Computed values

| Formula | Case | Theory | Remark | Segregation energy of Lu from the film's middle, negative if favorable [eV per Lu] |
|---|---|---|---|---|
| free-standing Hf₀.₅Zr₀.₅O₂ slab (parent phase: monoclinic P21/c, orientation: (-111), cation layers: 6) | Hf and Zr in alternate planes, bare, doped with 2 Lu for Hf and 1 O vacancy per 44 Å² cell, dopants in the outermost cation layer | r2SCAN+rVV10 | this method missed its lab check | -0.900 |